Calculated properties

PET-OMAD-S (machine-learned potential) predicts that AgMgZn (space group Cmcm) (remark: doubtful: the cell and its end members may not have kept one structure) has a mixing enthalpy with respect to P63/mmc AgZn$_{2}$ and P63/mmc AgMg$_{2}$ of -60.96 meV atom⁻¹.
PET-OMAD-S (machine-learned potential) gives ordered AgMg$_{0.5}$Zn$_{1.5}$ (space group Cmcm) (remark: doubtful: the cell and its end members may not have kept one structure) a mixing enthalpy with respect to P63/mmc AgZn$_{2}$ and P63/mmc AgMg$_{2}$ of -31.53 meV atom⁻¹.